DFT results

## La2Al2Te (R-3m)
HSE results
C33: 84.92 GPa
C44: 49.54 GPa
Poisson's ratio (Voigt–Reuss–Hill average): 0.218
isotropic aggregate VP: 4.711 km/s
speed of sound (shear waves, polycrystal): 2.829 km/s
θD^el: 304.2 K

## LiAgIn2Se4 (I-4)
HSE12s results
C33: 54.02 GPa
C44: 22.70 GPa
maximum zone-centre vibrational frequency of the computational cell: 315.3 cm-1
Poisson's ratio (Voigt–Reuss–Hill average): 0.328
isotropic aggregate VP: 3.475 km/s
speed of sound (shear waves, polycrystal): 1.759 km/s

## Na2SrSnBr6 (No. 146)
GGA-PBEsol results
C33: 24.71 GPa
C44: 8.54 GPa
Poisson's ratio (Voigt–Reuss–Hill average): 0.356
isotropic aggregate VP: 2.745 km/s
speed of sound (shear waves, polycrystal): 1.298 km/s
θD^el: 136.2 K

## NaLi2As (No. 160)
GGA-PBEsol results
C33: 32.57 GPa
C44: 7.59 GPa
Poisson's ratio (Voigt–Reuss–Hill average): 0.197
isotropic aggregate VP: 4.485 km/s
speed of sound (shear waves, polycrystal): 2.756 km/s
θD^el: 330.1 K

## Ba2NiPt2 (No. 164)
HSE results
C33: 28.68 GPa
C44: 1.96 GPa
maximum zone-centre vibrational frequency of the computational cell: 213.4 cm-1
alloy formation enthalpy from the P-3m1 parent compounds Ba2Ni3 and Ba2Pt3: -42.37 meV per atom
Poisson's ratio (Voigt–Reuss–Hill average): 0.300

## GaSnSb (P-3m1)
GGA-PBEsol results
C33: 88.91 GPa
C44: 22.49 GPa
Poisson's ratio (Voigt–Reuss–Hill average): 0.278
empirically estimated Vickers hardness: 3.605 GPa
isotropic aggregate VP: 3.738 km/s
speed of sound (shear waves, polycrystal): 2.074 km/s

## La5C (No. 166)
r²SCAN results
C33: 54.44 GPa
C44: 3.07 GPa
Poisson's ratio (Voigt–Reuss–Hill average): 0.344
isotropic aggregate VP: 2.679 km/s
speed of sound (shear waves, polycrystal): 1.305 km/s
θD^el: 136.2 K

## RbZn2AlS4 (No. 121)
GGA-PBEsol results
C33: 40.66 GPa
C44: 17.44 GPa
Poisson's ratio (Voigt–Reuss–Hill average): 0.369
isotropic aggregate VP: 4.429 km/s
speed of sound (shear waves, polycrystal): 2.017 km/s
θD^el: 241.0 K

## Ta4NiAl (No. 97)
GGA-PBEsol results
C33: 296.3 GPa
C44: 32.03 GPa
direction-averaged Drude plasma frequency: 3.228 eV
ωp (basal plane): 3.170 eV
c-axis Drude plasma frequency: 3.343 eV
(ρλ)_avg over directions: 11.42 10⁻¹⁶ Ω m²

## Ga2AlNAs2 (No. 156)
HSE results
C33: 201.3 GPa
C44: 41.38 GPa
Poisson's ratio (Voigt–Reuss–Hill average): 0.321
empirically estimated Vickers hardness: 5.412 GPa
isotropic aggregate VP: 5.295 km/s
speed of sound (shear waves, polycrystal): 2.720 km/s

## Mg3PbSe4 (No. 121)
GGA-PBEsol results
C33: 47.74 GPa
C44: 5.91 GPa
Poisson's ratio (Voigt–Reuss–Hill average): 0.429
isotropic aggregate VP: 3.473 km/s
speed of sound (shear waves, polycrystal): 1.223 km/s
θD^el: 134.8 K

## TaRuC (No. 189)
GGA-PBEsol results
C33: 461.7 GPa
C44: 144.7 GPa
Poisson's ratio (Voigt–Reuss–Hill average): 0.338
isotropic aggregate VP: 5.973 km/s
speed of sound (shear waves, polycrystal): 2.956 km/s
θD^el: 437.1 K

## CaNbB4 (No. 191)
GGA-PBEsol results
C33: 364.9 GPa
C44: 168.2 GPa
direction-averaged Drude plasma frequency: 4.435 eV
ωp (basal plane): 4.894 eV
c-axis Drude plasma frequency: 3.331 eV
(ρλ)_avg over directions: 12.71 10⁻¹⁶ Ω m²

## alpha-B (R-3m)
GGA-PBEsol results
C33: 611.5 GPa
C44: 205.7 GPa
Poisson's ratio (Voigt–Reuss–Hill average): 0.144
isotropic aggregate VP: 13.99 km/s
speed of sound (shear waves, polycrystal): 9.022 km/s
θD^el: 1530 K
experiment: B (phase not stated): Poisson's ratio 0.089, longitudinal speed of sound 14.2 km/s (ceramic, ultrasonic velocity), transverse speed of sound 9 km/s, Debye temperature 1220 K (calorimetric, Debye fit near T = 0.3 theta)

## WCo3Al2 (P4/mmm)
GGA-PBEsol results
C33: 343.6 GPa
C44: 176.9 GPa
Poisson's ratio (Voigt–Reuss–Hill average): 0.243
isotropic aggregate VP: 6.547 km/s
speed of sound (shear waves, polycrystal): 3.815 km/s
θD^el: 555.2 K

## Nb2NiSi2 (No. 127)
HSE results
C33: 293.0 GPa
C44: 160.7 GPa
Poisson's ratio (Voigt–Reuss–Hill average): 0.276
isotropic aggregate VP: 7.082 km/s
speed of sound (shear waves, polycrystal): 3.942 km/s
θD^el: 539.8 K

## Sc2HfTaO (No. 123)
GGA-PBEsol results
C33: 217.9 GPa
C44: 96.35 GPa
Poisson's ratio (Voigt–Reuss–Hill average): 0.264
isotropic aggregate VP: 5.074 km/s
speed of sound (shear waves, polycrystal): 2.872 km/s
θD^el: 371.9 K

## SnGeTe3 (No. 162)
LDA results
C33: 41.64 GPa
C44: 9.98 GPa
Poisson's ratio (Voigt–Reuss–Hill average): 0.334

## SrCa3Cu2 (No. 99)
GGA-PBEsol results
C33: 47.19 GPa
C44: 15.22 GPa
direction-averaged Drude plasma frequency: 4.226 eV
ωp (basal plane): 4.118 eV
c-axis Drude plasma frequency: 4.433 eV
(ρλ)_avg over directions: 14.67 10⁻¹⁶ Ω m²

## W3Cu2 (No. 139)
HSE results
C33: 326.9 GPa
C44: 86.32 GPa
Poisson's ratio (Voigt–Reuss–Hill average): 0.344
isotropic aggregate VP: 4.725 km/s
speed of sound (shear waves, polycrystal): 2.304 km/s
θD^el: 317.3 K

## LiPbP (No. 129)
GGA-PBEsol results
C33: 94.46 GPa
C44: 14.67 GPa
Poisson's ratio (Voigt–Reuss–Hill average): 0.284
isotropic aggregate VP: 3.580 km/s
speed of sound (shear waves, polycrystal): 1.968 km/s
θD^el: 240.8 K

## Al2SiTe (No. 122)
PBE0 results
C33: 93.72 GPa
C44: 41.41 GPa
Poisson's ratio (Voigt–Reuss–Hill average): 0.264
isotropic aggregate VP: 5.591 km/s
speed of sound (shear waves, polycrystal): 3.168 km/s
θD^el: 352.7 K

## Ba3CaMg2 (No. 123)
GGA-PBEsol results
C33: 20.08 GPa
C44: 16.64 GPa
direction-averaged Drude plasma frequency: 2.630 eV
ωp (basal plane): 2.876 eV
(ρλ)_avg over directions: 25.36 10⁻¹⁶ Ω m²
basal-plane ρλ: 21.53 10⁻¹⁶ Ω m²

## FePd3Al4 (P4/mmm)
HSE results
C33: 244.8 GPa
C44: 101.3 GPa
Poisson's ratio (Voigt–Reuss–Hill average): 0.289
isotropic aggregate VP: 6.206 km/s
speed of sound (shear waves, polycrystal): 3.378 km/s
θD^el: 471.8 K

## Ti2SnSe6 (No. 164)
HSE06+D3(BJ) results
C33: 55.94 GPa
C44: 17.67 GPa
Poisson's ratio (Voigt–Reuss–Hill average): 0.224

## SrAuGa3 (No. 107)
GGA-PBEsol results
C33: 113.8 GPa
C44: 34.69 GPa
direction-averaged Drude plasma frequency: 5.832 eV
ωp (basal plane): 6.064 eV
c-axis Drude plasma frequency: 5.338 eV
(ρλ)_avg over directions: 12.97 10⁻¹⁶ Ω m²

## Re2SSeTe2 (No. 156)
rVV10 results
C33: 54.36 GPa
C44: 15.09 GPa
max. atomic spin moment ms: 0.162 μB
Poisson's ratio (Voigt–Reuss–Hill average): 0.373

## CaPtN (No. 131)
HSE results
C33: 118.7 GPa
C44: 31.51 GPa
Poisson's ratio (Voigt–Reuss–Hill average): 0.315
isotropic aggregate VP: 4.669 km/s
speed of sound (shear waves, polycrystal): 2.429 km/s
θD^el: 315.3 K

## Hf2AsP (No. 160)
GGA-PBEsol results
C33: 245.7 GPa
C44: 125.7 GPa
Poisson's ratio (Voigt–Reuss–Hill average): 0.255
isotropic aggregate VP: 4.968 km/s
speed of sound (shear waves, polycrystal): 2.851 km/s
θD^el: 357.7 K

## Hf4GaPbAs6 (No. 121)
r²SCAN results
C33: 202.4 GPa
C44: 21.93 GPa
Poisson's ratio (Voigt–Reuss–Hill average): 0.324
isotropic aggregate VP: 4.085 km/s
speed of sound (shear waves, polycrystal): 2.085 km/s
θD^el: 257.5 K

## La2Pd2PAsO2 (No. 99)
GGA-PBEsol results
C33: 108.9 GPa
C44: 41.23 GPa
Poisson's ratio (Voigt–Reuss–Hill average): 0.303
isotropic aggregate VP: 4.585 km/s
speed of sound (shear waves, polycrystal): 2.437 km/s
θD^el: 311.1 K

## RhPdAs (P4/nmm)
HSE results
C33: 327.5 GPa
C44: 35.02 GPa
Poisson's ratio (Voigt–Reuss–Hill average): 0.355
isotropic aggregate VP: 4.882 km/s
speed of sound (shear waves, polycrystal): 2.312 km/s
θD^el: 311.8 K